r2SCAN meta-GGA predicts that TmAl3C3 [P63/mmc] has an Al–C nearest-neighbor distance of 1.96 angstrom and a Tm–C nearest-neighbor distance of 2.51 angstrom.
r2SCAN+rVV10 gives NSe2Cl3 [No. 14] a volume per atom of 24.7 Å³/atom.
r2SCAN meta-GGA predicts that Ba2RhAg2 [C2/m] has an unscreened Drude plasma energy of 2.68 eV, a minimum unscreened ħω_p over polarizations of 2.29 eV, a lowest plasmon energy ħω_pl of 8.27 eV, an α_s (opaque sample) of 50 %, a daylight transmission at 10 nm thickness of 33 % and a width of the hyperbolic region of 0.00 eV.
r2SCAN meta-GGA predicts that Ca4Pt2Au [No. 166] has a reflectance at 450 nm of 42 %, a reflectance at 550 nm of 43 %, a reflectance at 633 nm of 45 % and a reflectance at 650 nm of 49 %.
r2SCAN meta-GGA predicts that BaSrMg2F8 [I-4] has a rigidity modulus of 13.6 GPa, a modulus of elasticity in tension of 37.8 GPa, a Poisson's ratio σ of 0.40, a mass density of 3.86 g/cm^3, a bulk modulus of elasticity of 59.6 GPa and a universal anisotropy index (5G_V/G_R + K_V/K_R − 6) of 9.1.
r2SCAN+U+rVV10 predicts that CsKFeBr4 [No. 2] has a largest sphere-integrated spin magnetic moment of 3.52 Bohr magnetons.
Experiment gives SnSe2 (P-3m1) a density of 6.01 g/cm³ (trigonal). r2SCAN+rVV10 predicts that 1T-SnSe2 [P-3m1] has a rigidity modulus of 20.0 GPa, a modulus of elasticity in tension of 50.0 GPa, a Poisson's ratio σ of 0.25, a mass density of 5.82 g/cm^3, a bulk modulus of elasticity of 25.3 GPa and a universal anisotropy index (5G_V/G_R + K_V/K_R − 6) of 3.8.
r2SCAN+U gives KCrMo2O8 [P-3m1] an occupation n_3p per K atom of 6.0, a barycentre of the filled part of the K 3p band referenced to the valence band edge E_v of -11.67 eV, an occupation n_3d per Cr atom of 4.0, a barycentre of the filled part of the Cr 3d band referenced to the valence band edge E_v of -2.21 eV, an occupation n_4d per Mo atom of 3.4 and a barycentre of the filled part of the Mo 4d band referenced to the valence band edge E_v of -4.45 eV.